DFT results

Be2Br3I (Cm) was studied in MACE-MPA-0+D3(BJ) (machine-learned potential), where its bulk modulus equals 10 GPa.
Within PBEsol, Ta2VFe3 (R-3m) (spins parallel) is found to have a cell volume per atom of 13 Å³/atom.
Within PBEsol, Pd4YCaSi2P2 (P4mm, tetragonal) is found to have a density of states within about 0.2 eV of the Fermi energy of 0.403 states/eV per atom.
Within vdW-DF3-opt2, AgCu2I4 (P-42m) (+1% biaxial strain in the (110) plane) is found to have a calculated bandgap energy of 0.0 eV.
Within PET-OMat-S (machine-learned potential), RuGe2 (C2/m, monoclinic) (remark: without LO-TO splitting) is found to have a highest Γ-point phonon frequency of 314 cm-1.
Within OFR2, Sn10Ca3Sr3 (C2, monoclinic) (remark: doubtful: it includes the strain energy of another functional's geometry) is found to have a formation enthalpy of -0.6 eV atom⁻¹.
Within PBEsol, BaMgCu (P4/nmm) is found to have a lowest Γ-point phonon frequency excluding acoustic modes (imaginary reported as negative) of 49.71 cm-1.
Within PET-OMat-S (machine-learned potential), PdTiGe (P-6m2, hexagonal) is found to have a polycrystalline shear modulus in the Voigt-Reuss-Hill approximation of 58.03 GPa, a VRH Young's modulus of 152.9 GPa, a c11 of 262.5 GPa, a c12 of 140.2 GPa, a c13 of 80.73 GPa and a c33 of 175.9 GPa.
Within HSE06, NaYGe2S4 (P2/m, monoclinic) is found to have a cell volume per atom of 21 Å³/atom.
AlPd6Hf (Amm2, orthorhombic) was studied in PET-MAD-S 1.6 (machine-learned potential), where its aggregate shear-wave velocity V_S equals 2.503 km s⁻¹ and its Debye temperature derived from elastic moduli equals 336.3 K.
Al3Sb2As (Cmcm, orthorhombic) (+1.2% uniaxial strain parallel to [001]) was studied in r2SCAN, where its density of states within about 0.4 eV of the Fermi energy equals 0.306 states/eV per atom, its strain energy equals 1.006 meV atom⁻¹ and its uniaxial stress σ (positive in tension) equals 1.087 GPa.
GaHgTiMg (Pmmm, orthorhombic) was studied in rMS-RPBEl, where its formation enthalpy equals -0.3 eV atom⁻¹.